Simulation summary

With r²SCAN, we obtain for an O atom (bonded to 3 Ga at 1.92 to 1.95 Å) in amorphous indium gallium zinc oxide with an atomic ratio of In:Ga:Zn = 2:3:1 (defect-free, quenched sample 6) (remark: such values missed their lab check; a learned potential made the glass) a nuclear quadrupole coupling constant C_Q of ¹⁷O of 5.22 MHz and an asymmetry parameter η of the electric field gradient tensor of 0.49.
Calculations on an O atom (bonded to 2 In, 1 Ga and 1 Zn; 3.99 Å from the defect) at an O vacancy holding one H (charge +1; as H on metal; the missing O was bonded to 3 In; nearest metals In at 2.1 Å, In at 2.2 Å, In at 2.6 Å, Ga at 2.7 Å and Ga at 3.2 Å) in amorphous indium gallium zinc oxide with an atomic ratio of In:Ga:Zn = 2:1:3 with r²SCAN (remark: such values missed their lab check; a learned potential made the glass; the sign means little, as η is near 1) yield a nuclear quadrupole coupling constant C_Q of ¹⁷O of 1.69 MHz and an asymmetry parameter η of the electric field gradient tensor of 0.94.
Calculations on an O atom (bonded to 3 Ga; 3.46 Å from the defect) at an O vacancy (charge +2; the missing O was bonded to 3 Ga; nearest metals Ga at 1.7 Å, Ga at 2.1 Å, Ga at 2.2 Å, Ga at 2.5 Å and Ga at 3.3 Å) in amorphous In-Ga oxide (In:Ga = 1:5) with r²SCAN (remark: such values missed their lab check; a learned potential made the glass) yield a nuclear quadrupole coupling constant C_Q of ¹⁷O of 6.19 MHz and an asymmetry parameter η of the electric field gradient tensor of 0.28.
Calculations on an O atom (bonded to 3 Ga; 3.63 Å from the defect) at interstitial H (charge +1; as a hydroxyl; nearest metals Ga at 2.3 Å, Ga at 2.4 Å, Ga at 2.7 Å, Ga at 2.7 Å and Ga at 3.0 Å) in amorphous Ga2O3 with HSE06 on r2SCAN geometries (remark: such values missed their lab check; a learned potential made the glass) yield a nuclear quadrupole coupling constant C_Q of ¹⁷O of 5.13 MHz.
Calculations on an O atom (bonded to 1 In, 2 Ga and 1 Zn; 3.37 Å from the defect) at an O vacancy (charge +2; the missing O was bonded to 2 Ga and 1 Zn; nearest metals Ga at 2.0 Å, Ga at 2.3 Å, Ga at 2.6 Å, Zn at 2.7 Å and In at 3.4 Å) in amorphous indium gallium zinc oxide with an atomic ratio of In:Ga:Zn = 1:4:1 with r²SCAN (remark: such values missed their lab check; a learned potential made the glass; includes a lasting rearrangement of the glass) yield a nuclear quadrupole coupling constant C_Q of ¹⁷O of -2.11 MHz and an asymmetry parameter η of the electric field gradient tensor of 0.52.
Calculations on an O atom (bonded to 2 In, 1 Ga and 1 Zn; 2.52 Å from the defect) at an O vacancy (charge 0; the missing O was bonded to 1 In, 2 Ga and 1 Zn; nearest metals Ga at 1.8 Å, In at 1.8 Å, Zn at 2.5 Å, Ga at 2.5 Å and Ga at 3.5 Å) in amorphous In-Ga-Zn oxide (In:Ga:Zn = 3:2:1) with r²SCAN (remark: such values missed their lab check; a learned potential made the glass) yield a nuclear quadrupole coupling constant C_Q of ¹⁷O of 1.88 MHz and an asymmetry parameter η of the electric field gradient tensor of 0.18.
Calculations on an O atom (bonded to 3 Ga and 1 Zn; 2.66 Å from the defect) at an O vacancy holding one H (charge +1; as H on metal; the missing O was bonded to 3 Ga; nearest metals Ga at 1.6 Å, Ga at 2.7 Å, Ga at 3.2 Å, Ga at 3.4 Å and Zn at 3.4 Å) in amorphous Ga-Zn oxide (Ga:Zn = 2:1) with HSE06 on r2SCAN geometries (remark: such values missed their lab check; a learned potential made the glass) yield a nuclear quadrupole coupling constant C_Q of ¹⁷O of 3.14 MHz.
Calculations on an O atom (bonded to 3 In and 1 Zn; 3.81 Å from the defect) at interstitial H (charge -1; as a hydroxyl; nearest metals Zn at 2.3 Å, In at 2.5 Å, Zn at 2.5 Å, In at 2.7 Å and In at 3.0 Å) in amorphous indium gallium zinc oxide with an atomic ratio of In:Ga:Zn = 3:1:1 with LAK on r2SCAN geometries (remark: such values missed their lab check; a learned potential made the glass; metals trap two of the electrons, and in HSE06 such forms are almost never as stable as charge +1) yield a nuclear quadrupole coupling constant C_Q of ¹⁷O of 1.60 MHz.
Calculations on an O atom (bonded to 3 In and 1 Ga at 1.96 to 2.19 Å) in amorphous In-Ga oxide (In:Ga = 2:1) (defect-free, quenched sample 4) with HSE06 on r2SCAN geometries (remark: such values missed their lab check; a learned potential made the glass) yield a nuclear quadrupole coupling constant C_Q of ¹⁷O of 1.86 MHz.
Calculations on an O atom (bonded to 3 In at 2.07 to 2.15 Å) in amorphous In-Zn oxide (In:Zn = 2:1) (defect-free, quenched sample 3) with HSE06 on r2SCAN geometries (remark: such values missed their lab check; a learned potential made the glass) yield a nuclear quadrupole coupling constant C_Q of ¹⁷O of 4.83 MHz.
With r²SCAN, we obtain for an O atom (bonded to 2 In and 2 Zn; 3.59 Å from the defect) (the higher in coupling of 2 such) at interstitial H (charge -1; as a hydroxyl; nearest metals Zn at 2.3 Å, Zn at 2.4 Å, Zn at 2.5 Å, In at 2.5 Å and Zn at 2.8 Å) in amorphous indium gallium zinc oxide with an atomic ratio of In:Ga:Zn = 5:1:6 (remark: such values missed their lab check; a learned potential made the glass; it may ionize in a larger cell; metals trap two of the electrons, and in HSE06 such forms are almost never as stable as charge +1) a nuclear quadrupole coupling constant C_Q of ¹⁷O of 2.65 MHz and an asymmetry parameter η of the electric field gradient tensor of 0.52.
Calculations on an O atom (bonded to 2 Ga and 1 Zn; 2.75 Å from the defect) at interstitial H (charge -1; as a hydroxyl; nearest metals Ga at 2.5 Å, Zn at 2.6 Å, Zn at 2.7 Å, Ga at 2.7 Å and Ga at 3.6 Å) in a-GaZnO (Ga:Zn = 1:1) with LAK on r2SCAN geometries (remark: such values missed their lab check; a learned potential made the glass; metals trap two of the electrons; includes a lasting rearrangement of the glass) yield a nuclear quadrupole coupling constant C_Q of ¹⁷O of 4.63 MHz.
With LAK on r2SCAN geometries, we obtain for an O atom (bonded to 2 Ga; to 3 Ga without the defect; 2.77 Å from the defect) at an O vacancy with one H 3.4 Å away (charge +1; as H on metal; the missing O was bonded to 1 In and 3 Ga; the metals nearest to the vacant site are Ga at 1.8 Å, Ga at 2.0 Å, Ga at 2.2 Å, In at 2.7 Å and Ga at 3.3 Å) in amorphous In-Ga oxide (In:Ga = 1:2) (remark: such values missed their lab check; a learned potential made the glass) a nuclear quadrupole coupling constant C_Q of ¹⁷O of 4.15 MHz.
Calculations on an O atom (of a hydroxyl; neighbours Ga at 1.82 Å (which has 4 O), Ga at 1.85 Å (4 O); H at 1.089 Å; 1.09 Å from the defect) at an O vacancy with two H 2.7 and 4.2 Å away (charge +2; as one H on metal and a hydroxyl; the missing O was bonded to 3 Ga; the metals nearest to the vacant site are Ga at 2.0 Å, Ga at 2.1 Å, Ga at 2.4 Å, Ga at 2.8 Å and Ga at 3.4 Å) in a-GaZnO (Ga:Zn = 5:1) with LAK on r2SCAN geometries (remark: such values missed their lab check; a learned potential made the glass) yield a nuclear quadrupole coupling constant C_Q of ¹⁷O of 5.72 MHz and an asymmetry parameter η of the electric field gradient tensor of 0.34.
Calculations on an O atom (bonded to 2 In and 1 Ga; to 1 In and 2 Ga without the defect; 2.62 Å from the defect) at interstitial H (charge -1; as a hydroxyl; nearest metals In at 2.6 Å, In at 2.6 Å, In at 2.7 Å, In at 2.7 Å and In at 3.1 Å) in a-InGaO (In:Ga = 3:1) with r²SCAN (remark: such values missed their lab check; a learned potential made the glass; metals trap two of the electrons, and in HSE06 such forms are almost never as stable as charge +1; includes a lasting rearrangement of the glass) yield a nuclear quadrupole coupling constant C_Q of ¹⁷O of 4.93 MHz and an asymmetry parameter η of the electric field gradient tensor of 0.36.
With HSE06 on r2SCAN geometries, we obtain for an O atom (neighbours Ga at 1.82 Å (which has 4 O), Ga at 1.85 Å (4 O), Zn at 2.16 Å (3 O); 2.55 Å from the defect) at an O vacancy holding one H (charge -1; as H on metal; the missing O was bonded to 4 Zn; nearest metals Zn at 1.6 Å, Zn at 1.8 Å, Zn at 1.8 Å, Zn at 2.3 Å and Zn at 3.1 Å) in amorphous In-Ga-Zn oxide (In:Ga:Zn = 1:3:6) (remark: such values missed their lab check; a learned potential made the glass; metals trap two of the electrons, and in HSE06 such forms are almost never as stable as charge +1) a nuclear quadrupole coupling constant C_Q of ¹⁷O of 5.31 MHz and an asymmetry parameter η of the electric field gradient tensor of 0.37.